Computed values

GGA-PBEsol predicts that a 2D form of lead selenide (PbSe) has a calculated smallest direct gap of 1.224 eV.